Computed values

With PET-OMat-S (machine-learned potential), we obtain for Sr3Zn6Ga3PbGe2 (Fmm2) a volume of 21.8 Å³/atom. Calculations on Nb3Ir (Pm-3n) with PBEsol yield a density of states within about 0.2 eV of the Fermi level of 0.675 states/eV per atom. With HSE06, we obtain for ordered GaSb0.25As0.75 (P6_3mc) a calculated band gap of 0.90 eV. In the lab, GaSb0.25As0.75 (alloy, F-43m) shows a band gap of 1.08 eV (film, 300 K, photoemission). With HSE06, we obtain for NaLiZnS2 (I-4m2) a volume of 19.0 Å³/atom. With LDA, we obtain for C27H22N2O (P-1) (at 1 GPa) a calculated smallest direct gap of 1.892 eV. Calculations on CaCrF6 (Fm-3m) (on the lattice of CaTiF6) with r2SCAN yield a net magnetic moment of 0.25 μB/atom. With PBEsol+D3, we obtain for La2Li3AlGe4 (P-4m2) a density of states within about 0.2 eV of the Fermi level of 0.127 states/eV per atom. With PBEsol, we obtain for LuGa2Al2 (I4/mmm) (+2% biaxial strain in the (001) plane, other dimensions held) a density of states within about 0.2 eV of the Fermi level of 0.407 states/eV per atom, an energy relative to the unstrained cell of 7.664 meV/atom and a mean in-plane stress, positive in tension of 3.368 GPa. With vdW-DF3-opt1, we obtain for SnMg5Se4Te2 (P3m1) a calculated band gap of 1.05 eV. With MS1, we obtain for C4H24F12N12Zr2 (P-1) (remark: doubtful: the cell may not be fully relaxed) a calculated smallest direct gap of 5.647 eV. Calculations on YbPt5 (P6/mmm) with PET-OMat-S (machine-learned potential) yield a volume of 18.2 Å³/atom. With MACE-MPA-0 (machine-learned potential), we obtain for Sc2Zn5Pb (Amm2) (remark: doubtful: it relaxed to a cell whose proportions differ from the given one's by over 8%) a volume of 18.5 Å³/atom. Calculations on InAl5As4P2 (P3m1) (at 6 GPa) with PBEsol yield a volume of 21.3 Å³/atom. With PBEsol, we obtain for Sr2LuInTe4 (P2/m) a bulk modulus of 36 GPa. Calculations on CrRuFe2 (P4/mmm) (+2.4% uniaxial strain along [110]) with SevenNet-l3i5 (machine-learned potential) yield an energy relative to the unstrained cell of 4.901 meV/atom and a uniaxial stress, positive in tension of 5.101 GPa. With GW (G₀W₀@PBEsol), we obtain for NiAs-type baria (-2.4% biaxial strain in the (11-20) plane) a calculated smallest direct gap of 3.694 eV and a median energy of the optical transitions of 9.152 eV. When unstrained BaO (NaCl type, Fm-3m) is measured, the smallest direct gap is 3.98 eV (single crystal, 2 K, direct gap at X point).